When Pb$_4$GeSn$_3$ (P2) is calculated with r2SCAN, the mean distance from the Pb site to its 4 nearest neighbours is 2.927 Å.